DFT results

According to r²SCAN+rVV10, Ba3Ca3As2P4 [P-62m] has a splitting of the top two valence bands of 0.00 eV.
According to r²SCAN+rVV10, RbYIn2Cl6 [R3] has a splitting of the top two valence bands of 0.35 eV.
At the r²SCAN+rVV10 level, FrCuS3 [C2/c] shows a splitting of the top two valence bands of 0.39 eV.
At the r²SCAN+rVV10 level, BaSbO2At [Cmcm] shows a splitting of the top two valence bands of 0.47 eV.
At the r²SCAN level, Li3OBr antiperovskite shows a splitting of the top two valence bands of 0.00 eV.
According to r²SCAN, SrAg2SiF8 [P2/m] has a splitting of the top two valence bands of 0.23 eV.
At the r²SCAN level, CaUO2(SeO3)2 [P-1] shows a splitting of the top two valence bands of 0.06 eV.
According to r²SCAN, CsAg2F6 [R-3] has a splitting of the top two valence bands of 0.00 eV.
According to r²SCAN, Zn4Ta2O9 [P-1] has a splitting of the top two valence bands of 0.10 eV.
At the r²SCAN+rVV10 level, Li6ZnI8 [Fm-3m] shows a splitting of the top two valence bands of 0.00 eV.
According to r²SCAN+rVV10, K2Ca3Cl8 [C2/m] has a splitting of the top two valence bands of 0.00 eV.
According to r²SCAN, BaTi4N6 [Cmcm] has a splitting of the top two valence bands of 0.00 eV.
At the r²SCAN level, CsPO2S [P2_1/c] shows a splitting of the top two valence bands of 0.00 eV.
At the r²SCAN level, LaBi3Ti3O12 [Pc] shows a splitting of the top two valence bands of 0.00 eV.
At the r²SCAN level, olivine-type Ca2SiS4 shows a splitting of the top two valence bands of 0.00 eV.
At the r²SCAN level, SrZnF4 [Cmc2_1] shows a splitting of the top two valence bands of 0.00 eV.